Simulation summary

Compound	Case	Theory	Remark	Result
NH2 adsorbed on CH3-precovered Ru(0001) with 6.9 CH3 per nm²	periodic surface cell of 1.02 square nanometres	optB88-vdW//rev-vdW-DF2	the same calculation in rev-vdW-DF2 missed its lab check on clean surfaces	formation energy (against NH3(g) and H2(g)) -0.28 eV; change in adsorption energy from the clean surface (positive if weaker) 0.45 eV
CH3CHI adsorbed on Mo(110) precovered with 3.6 PF3 per nm²	1.12 nm² cell	RPBE//rev-vdW-DF2	the same calculation in rev-vdW-DF2 missed its lab check on clean surfaces	formation energy (against CH4(g), HI(g) and H2(g)) 2.94 eV
atomic H adsorbed on Al-terminated RuAl(100) precovered with 3.7 N(CH3)2 per nm²	1.07 nm² cell	rev-vdW-DF2	this method missed its lab check on clean surfaces; the layer has a lower arrangement that the search missed	formation energy (against H2(g)) -0.22 eV; change in adsorption energy from the clean surface (positive if weaker) -0.03 eV
HCOO adsorbed on CO-precovered Rh(211) with 9.4 CO per nm²	periodic surface cell of 1.07 square nanometres	optB88-vdW//rev-vdW-DF2	the same calculation in rev-vdW-DF2 missed its lab check on clean surfaces	formation energy (against H2O(g), CH4(g) and H2(g)) 1.61 eV; change in adsorption energy from the clean surface (positive if weaker) 1.05 eV
interstitial O in the HfSiO4/Si(001) interface region	0.5 Å into the Si from interface 2, the lower (001) face of Si against HfSiO4, bonded to 2 Si at charge 0, Fermi level at the VBM of Si, against O2 molecules	HSE06	one site in one model; not checked against measurements	formation energy (charge 0) -4.24 eV
interstitial-type O defect near the boundary of non-crystalline HfO2 on non-crystalline InGaZn4O7	0.3 Å into the amorphous HfO2 from interface 2, bonded to 1 O at charge +2, bonded to 1 Hf + 1 In + 1 Zn at charge -2, Fermi level at the VBM of amorphous InGaZn4O7, against O2 molecules	HISS	one site in one model; the defect moves or rebonds away from this site; not converged with the cell's size; not checked against measurements	formation energy (charge 0) 0.82 eV
CH3CHOH adsorbed on Ir(111) precovered with 2.5 Me-amd per nm²	1.61 nm² cell, Me-amd: N,N'-dimethylacetamidinate	r2SCAN+rVV10//rev-vdW-DF2	the same calculation in rev-vdW-DF2 missed its lab check on clean surfaces	formation energy (against CH4(g), H2O(g) and H2(g)) 1.41 eV